Computed values

Q: What does GW (G0W0@PBE) give for hexagonal zinc(II) sulfide (applied [11-20]–[1-100] shear of +3.6%)?
A: The theoretical minimum direct band gap is 3.130 eV.
Experiment gives unstrained ZnS (2H, P63mc) a band gap of 3.91 eV (2 K, gap at Gamma).